TiAl<sub>7</sub>O<sub>12</sub> (P1) / SevenNet-0 (machine-learned potential) / volume per atom 8.8 Å^3/atom
Ni<sub>3</sub>Si<sub>4</sub>(010) surface (C2/m), 9.0 Å slab / r2SCAN / N(E) within ~0.2 eV of E<sub>F</sub> 0.409 states/eV per atom
Sc<sub>2</sub>Pt<sub>4</sub>SiGe (Amm2) / HSE06 / N(E) within ~0.4 eV of E<sub>F</sub> 0.203 states/eV per atom / G<sub>H</sub> 76.26 GPa / VRH Young's modulus 200.8 GPa / Γ-point frequency of the computational cell's topmost phonon branch 383.4 cm-1 / excess enthalpy over a mechanical mixture of Cmcm ScPt<sub>2</sub>Si and Cmcm ScPt<sub>2</sub>Ge 3.701 meV per atom / isotropic Poisson ratio (VRH) 0.317
Hf<sub>2</sub>Zr<sub>3</sub>N<sub>4</sub>(10-10) surface (P-3m1), 11.1 Å slab / HISS / theoretical band gap 0.00 eV
Sb<sub>2</sub>SnTe<sub>5</sub> (P1) / r2SCAN+D3(BJ) / theoretical band gap 0.62 eV
Sr<sub>3</sub>InO (Pm-3m), Sn incorporated on the In sublattice (SnIn), on 1 of 7 sublattice sites / PBEsol / substitution energy E<sub>sub</sub> -1.16 eV
rhombohedral indium oxide, Be incorporated on the In sublattice (BeIn), on 1 of 12 sublattice sites / PBEsol / substitution energy E<sub>sub</sub> 1.42 eV
PdAu<sub>7</sub>Ag<sub>4</sub> (P-1), neutral Au vacancy (VAu) (site 2 of 4), 24-atom supercell, referenced to the pure elements / PBEsol / formation energy 1.03 eV
zinc telluride, W incorporated on the Zn sublattice (WZn), on 1 of 16 sublattice sites / r2SCAN / a 6.120 Å / ⟨d<sub>NN</sub>⟩ (dopant site, 4-fold coordination) 2.636 Å / change in cell volume per atom 0.301 %
MgLa<sub>2</sub>Zn<sub>3</sub>Al<sub>4</sub> (C222) / HSE06 / N(E) within ~0.4 eV of E<sub>F</sub> 0.273 states/eV per atom
titanium aluminide (Pmma) / r2SCAN / formation enthalpy -0.34 eV/atom [measured: TiAl (P4/mmm): formation enthalpy = -17.4 kcal/mol, or -0.377 eV/atom (298 K)]
La6RuIr2Rh (R3), Hf substituting for La (site 2 of 2), 1 in 18 / PBEsol / N(E) within ~0.4 eV of E<sub>F</sub> 0.587 states/eV per atom
Sr<sub>6</sub>Sn<sub>2</sub>O (P2<sub>1</sub>/c), neutral Sr-on-Sn antisite (SrSn), 36-atom supercell, referenced to the pure elements / r2SCAN (remark: doubtful) / formation energy 4.42 eV
CaYC<sub>4</sub> (P4/nmm) / PBEsol / N(E) within ~0.4 eV of E<sub>F</sub> 0.186 states/eV per atom
Pb<sub>6</sub>S<sub>2</sub>Te<sub>3</sub>Se (Cm) / PBEsol / bulk modulus B 50 GPa
Ca<sub>3</sub>Co<sub>2</sub>O<sub>6</sub> (R-3c), Mn incorporated on the Co sublattice (MnCo) (site 1 of 2), on 1 of 8 sublattice sites / r2SCAN / net μ<sub>spin</sub> per cell 14 Bohr magnetons / largest on-site spin moment 2.819 Bohr magnetons